Calculated properties

[SevenNet-l3i5 (machine-learned potential)] manganese(II) selenate [Cmcm] (remark: doubtful: it includes the strain energy of another functional's geometry): total energy with respect to the Pnma structure = 0.62 meV atom⁻¹
[PBEsol] calcite (calcium carbonate): total energy with respect to the Pnma structure = -12.23 meV atom⁻¹
[LAK] nickel monosilicide [F4̄3m] (remark: doubtful: it includes the strain energy of another functional's geometry): total energy with respect to the Pnma structure = 782.4 meV atom⁻¹
[optB88-vdW] hexagonal barium dichloride (remark: doubtful: it includes the strain energy of another functional's geometry): total energy with respect to the Pnma structure = 1.99 meV atom⁻¹
[MACE-MPA-0 (machine-learned potential)] titania-B (remark: doubtful): total energy with respect to the Pnma structure = 0.17 meV atom⁻¹
[r2SCAN+rVV10] GeS [F-43m]: total energy with respect to the Pnma structure = 451.5 meV atom⁻¹
[SCAN] platinum monosilicide [Pm3̄m] (remark: doubtful: it includes the strain energy of another functional's geometry): total energy with respect to the Pnma structure = 552.3 meV atom⁻¹
[PBE] palladium monosilicide [I4/mcm] (remark: doubtful: it includes the strain energy of another functional's geometry): total energy with respect to the Pnma structure = 132.1 meV atom⁻¹